Calculations on HfZr2S6 (space group C2/m) with GLLB-SC (remark: doubtful) yield an electron effective mass m* of 0.71 m₀.